When the aqueous equilibrium [WO3(O2)]²⁻ + H2O2 ⇌ [WO(O2)2(OH)2]²⁻ (ligand, in any protonation state: peroxide) is calculated with PBE0-D3(BJ)/SMD//B3LYP-D4 with no outer waters (remark: not checked against measurements, and ωB97M-V/SMD's mean absolute error on binding constants is 8.1 log units), the log K value for the reaction at 25 °C is 1.1.
When the reaction of [TaO(OH)₃(H₂O)₂] with H⁺ and Br⁻ in water to give [TaBr(OH)₄(H₂O)] and H₂O is calculated with r2SCAN-D4/SMD//B3LYP-D4 with 12 explicit outer waters (remark: not checked against measurements, and ωB97M-V/SMD's mean absolute error on binding constants is 1.8 log units), the log K value for the reaction at 25 °C is -5.0.
When the aqueous equilibrium [MoOF2(OH)2]⁻ + HF ⇌ [MoOF3(OH)(H2O)]⁻ is calculated with ωB97M-V/SMD//B3LYP-D4 with no outer waters (remark: not checked against measurements, and ωB97M-V/SMD's mean absolute error on binding constants is 8.1 log units), the log K value for the reaction at 25 °C is 6.2 and the standard Gibbs free energy of reaction at 25 °C is -35.2 kJ mol⁻¹.
When the aqueous equilibrium [TiO(H2O)5]²⁺ + C2H8O7P2 ⇌ [Ti(C2H7O7P2)(OH)(H2O)3]²⁺ + 2 H2O (ligand, in any protonation state: 1-hydroxyethane-1,1-diphosphonate) is calculated with r2SCAN-D4/SMD//B3LYP-D4 with 12 explicit outer waters (remark: not checked against measurements, and ωB97M-V/SMD's mean absolute error on binding constants is 1.8 log units), the log K value for the reaction at 25 °C is 3.4.
We ran LC-ωPBE-D3(BJ)/SMD//B3LYP-D4 with no outer waters on the conversion of [Si(OH)₄] to [SiF(OH)₃] in water with uptake of HF and release of H₂O (remark: not checked against measurements, and ωB97M-V/SMD's mean absolute error on binding constants is 8.1 log units) and found that its log K value for the reaction at 25 °C is 6.3.
We ran LC-ωPBE-D3(BJ)/SMD//B3LYP-D4 with no outer waters on the aqueous equilibrium [HfF(OH)3(H2O)2] + HF ⇌ [HfF2(OH)2(H2O)2] + H2O (remark: not checked against measurements, and ωB97M-V/SMD's mean absolute error on binding constants is 8.1 log units) and found that its log K value for the reaction at 25 °C is 11.6.
When [Ge(OH)₅]⁻(aq) + Cl⁻(aq) + H⁺(aq) ⇌ [GeCl(OH)₄]⁻(aq) + H₂O is calculated with DLPNO-CCSD(T)/CBS//B3LYP-D4 plus ωB97M-V/SMD solvation with no outer waters and a literature proton hydration energy (remark: not checked against measurements, and ωB97M-V/SMD's mean absolute error on binding constants is 8.1 log units), the log K value for the reaction at 25 °C is 13.7.
We ran r2SCAN-D4/SMD//B3LYP-D4 with no outer waters on the aqueous equilibrium [Sb(OH)3] + C6H6O2 ⇌ [Sb(C6H4O2)(OH)(H2O)] + H2O (ligand, in any protonation state: catecholate) (remark: not checked against measurements, and ωB97M-V/SMD's mean absolute error on binding constants is 8.1 log units) and found that its log K value for the reaction at 25 °C is 1.6.
We ran ωB97M-V/SMD//B3LYP-D4 with no outer waters on the ligand exchange [Hf(OH)₆]²⁻ + C₃H₄O₄ → [Hf(C₃H₂O₄)(OH)₄]²⁻ + 2 H₂O in water (ligand, in any protonation state: malonate) (remark: not checked against measurements, and ωB97M-V/SMD's mean absolute error on binding constants is 8.1 log units) and found that its log K value for the reaction at 25 °C is 21.0 and its standard Gibbs free energy of reaction at 25 °C is -119.8 kJ mol⁻¹.
When the conversion of [TeO(OH)₂(H₂O)₂] to [TeF(OH)₃(H₂O)] in water with uptake of HF and release of H₂O is calculated with ωB97M-V/SMD//B3LYP-D4 with 12 explicit outer waters (remark: not checked against measurements, and ωB97M-V/SMD's mean absolute error on binding constants is 1.8 log units), the log K value for the reaction at 25 °C is 2.1 and the standard Gibbs free energy of reaction at 25 °C is -12.0 kJ mol⁻¹.
We ran ωB97M-V/SMD//B3LYP-D4 with 12 explicit outer waters on the substitution step from [Ge(OH)₅]⁻ to [GeF(OH)₄]⁻ in water (HF consumed, H₂O released) (remark: not checked against measurements, and ωB97M-V/SMD's mean absolute error on binding constants is 1.8 log units) and found that its log K value for the reaction at 25 °C is 5.8 and its standard Gibbs free energy of reaction at 25 °C is -33.3 kJ mol⁻¹.
We ran LC-ωPBE-D3(BJ)/SMD//B3LYP-D4 with no outer waters on the conversion of [Hf(OH)₄(H₂O)₂] to [Hf(NO₂)(OH)₃(H₂O)₂] in water with uptake of HNO₂ and release of H₂O (ligand, in any protonation state: nitrite) (remark: not checked against measurements, and ωB97M-V/SMD's mean absolute error on binding constants is 8.1 log units) and found that its log K value for the reaction at 25 °C is 5.4.